{"compound": "β1-Cu3Al", "space_group": "Fm-3m", "system": "+1.5% [111] uniaxial strain, lateral dimensions fixed", "method": "EAM (force field)", "softest optical mode frequency at q = 0 (negative if unstable) [cm-1]": 190.6}
{"compound": "BaHfRuAs2", "space_group": "I-4m2", "system": "fixed BaTaRuAs2 cell", "method": "mBEEF", "mean density of states in a window of roughly ±0.2 eV centred on EF [states/eV per atom]": 0.470}
{"compound": "Mo3S3Se2Te", "space_group": "P3m1", "system": "uniaxially strained by +1.6% along [1-100]", "method": "GFN1-xTB (tight binding)", "remark": "doubtful: it relaxed to a cell whose proportions differ from the given one's by over 8%", "softest optical mode frequency at q = 0 (negative if unstable) [cm-1]": 18.29}
{"compound": "Fr2PdH6", "space_group": "Fm-3m", "system": "at 1 GPa", "method": "DFT-PBEsol", "static εr": 5.8}
{"compound": "silicon monophosphide", "space_group": "R3m", "system": "uniaxially strained by +3% along [1-100]", "method": "rev-vdW-DF2", "average transverse strain [%]": -0.855}
{"compound": "NbRhGe", "space_group": "F-43m", "method": "revM11", "calculated lowest direct band-gap energy E_dir [eV]": 6.377}
{"compound": "Cs2RbTlPd2S4", "space_group": "Cm", "system": "under +1.12% shear between [001] and [010]", "method": "DFT-r2SCAN", "remark": "without LO-TO splitting", "top zone-centre optical mode [cm-1]": 315}
{"compound": "ScZn2SbS5O", "space_group": "P1", "method": "DFT (LDA)", "calculated bandgap energy [eV]": 0.30}